Computed values

Compound, Space group, Theory, Average volume per atom [Å3/atom]
KCu4P3, R-3m, MACE-MPA-0 (machine-learned potential), 17.9